Calculated properties

Q: What does PBEsol give for an ultrathin sheet of PtSSe (in-plane εxx = εyy = +1.6%) (remark: doubtful)?
A: The ionization potential is 5.61 eV.

Q: What does PBE give for an ultrathin sheet of vanadium pentoxide (V₂O₅) (uniaxial Δa/a0 = +1.2%, with a the shortest lattice vector)?
A: The ionization potential is 8.78 eV.

Q: What does PW91+U give for an ultrathin sheet of copper tungsten sulfide (Cu₂WS₄) (uniaxial strain of +2% in the sheet plane, transverse to the shortest primitive vector)?
A: The ionization potential is 5.97 eV.

Q: What does LDA give for a sheet of CdBr2 (on the lattice of HgBr2)?
A: The ionization potential is 7.25 eV.

Q: What does PBEsol give for an ultrathin sheet of ordered MoSe₀.₅S₁.₅ (in-plane εxx = εyy = -0.8%)?
A: The ionization potential is 5.76 eV.

Task: estimate the r2SCAN result for an ultrathin sheet of ordered W₀.₅Mo₀.₅S₂.
Answer: ionization potential 6.05 eV

Q: What does LDA give for an ultrathin sheet of zirconium diselenide (ZrSe₂)?
A: The ionization potential is 5.72 eV.

Q: What does PBEsol give for a sheet of LaTe2I2 (on the lattice of HfTe2I2)?
A: The ionization potential is 5.34 eV.

Task: estimate the r2SCAN result for an ultrathin sheet of tungsten disulfide (WS₂) (uniaxial Δa/a0 = -0.5%, with a the shortest lattice vector).
Answer: ionization potential 5.93 eV

Task: estimate the r2SCAN result for an ultrathin sheet of SnScSbS₄ (remark: doubtful).
Answer: ionization potential 5.37 eV

Task: estimate the r2SCAN result for a sheet of HfPtS2Te2 (+3% uniaxial strain in its plane, at right angles to a shortest lattice vector, other dimensions held) (remark: doubtful).
Answer: ionization potential 4.64 eV

Task: estimate the vdW-DF-cx result for an ultrathin sheet of ordered PbS₀.₅Se₀.₅ (in-plane εxx = εyy = +2%) (remark: doubtful).
Answer: ionization potential 4.60 eV

Task: estimate the revTPSS result for a sheet of InGaS2 (remark: doubtful).
Answer: ionization potential 6.60 eV

Task: estimate the HSE06 result for an ultrathin sheet of SnSSe (remark: doubtful).
Answer: ionization potential 6.63 eV

Q: What does PBE give for an ultrathin sheet of ordered Sc₂Se₀.₅S₂.₅ (remark: doubtful)?
A: The ionization potential is 6.50 eV.

Task: estimate the LDA result for an ultrathin sheet of In₄TeSeS₂ (remark: doubtful).
Answer: ionization potential 5.68 eV

Task: estimate the PBEsol+D3(BJ) result for an ultrathin sheet of CdH₂O₂.
Answer: ionization potential 4.43 eV

Q: What does HSEsol give for an ultrathin sheet of GeSnS₂Se₂ (uniaxial Δa/a0 = +1.2%, with a the shortest lattice vector)?
A: The ionization potential is 6.64 eV.

Task: estimate the r2SCAN+rVV10 result for an ultrathin sheet of NbTaSe₂S₂I₄.
Answer: ionization potential 5.30 eV

Task: estimate the PBE result for a sheet of MoO3 (+1% uniaxial strain in its plane, at right angles to a shortest lattice vector).
Answer: ionization potential 8.57 eV

Task: estimate the PW91 result for an ultrathin sheet of MnCdCl₄ (in-plane εxx = εyy = +2.4%).
Answer: ionization potential 6.84 eV

Task: estimate the HSE06 result for an ultrathin sheet of SnTiHf₂S₈.
Answer: ionization potential 6.85 eV

Task: estimate the AM05 result for a sheet of LiAlI4 (on the lattice of LiFeI4).
Answer: ionization potential 5.60 eV

Task: estimate the r2SCAN result for a sheet of MoSeTe (+4.8% biaxial strain in its plane) (remark: doubtful).
Answer: ionization potential 5.55 eV